| formula | symmetry | functional | Tc (iso. Eliashberg, r2SCAN) [K] |
|---|---|---|---|
| LaTh2 | P-3m1 | isotropic Eliashberg theory in r²SCAN | 8.0 |
| NbRu₂Zn | Fm-3m, cubic | isotropic Eliashberg theory in r²SCAN | 1.2 |
| Zr2TiTc2 | I4/mmm | isotropic Eliashberg theory in r²SCAN | 19.7 |
| BHTc₂ | P6₃/mmc, hexagonal | isotropic Eliashberg theory in r²SCAN | 0.0 |
| Ba3Au2 | P4/mbm | isotropic Eliashberg theory in r²SCAN | 0.0 |
| Al₃Li | P6₃/mmc, hexagonal | isotropic Eliashberg theory in r²SCAN | 1.3 |
| Ag₂Sc | I4/mmm, tetragonal | isotropic Eliashberg theory in r²SCAN | 0.0 |
| ScGeH | Cmcm | isotropic Eliashberg theory in r²SCAN | 0.5 |